DFT results

When a neutral vacancy on the W sublattice (15-fold site) in V₈W₅ intermetallic (space group R3̄m, no. 166) (52-atom cell, V-rich growth conditions) is calculated with PBEsol, the defect formation energy is 5.14 eV.

We ran PBEsol on a neutral vacancy on the Sc sublattice (next to 4 In and 8 Sc) in Sc₆ZnIn intermetallic (space group P4/mmm, no. 123) (32-atom cell, μi = μi(pure element)) and found that its defect formation energy is 1.56 eV.

When a neutral vacancy on the As sublattice (site 2 of 3) in La₈As₅S₃ (space group R3̄m, no. 166) (32-atom cell, μi = μi(pure element)) is calculated with HSE06 (remark: doubtful: it includes the strain energy of another functional's geometry), the defect formation energy is 4.14 eV.

We ran r²SCAN+D3(BJ)-ATM on a neutral Al-on-Mg antisite in MgSc₂Al₉ intermetallic (space group P4/mmm, no. 123) (48-atom cell, μi = μi(pure element)) and found that its defect formation energy is 0.35 eV.